Formula  Case  Functional  Remark  Total energy referenced to the bulk rutile structure (space group P42/mnm) [meV per cation]
freestanding anatase (I41/amd) TiO2 (100) slab with 3 cation layers  adsorbate-free  r²SCAN on r²SCAN+rVV10 geometries  not checked against measurements; it may have no barrier to the lower form; these methods wrongly put other TiO2 phases below rutile; only metastable  607.6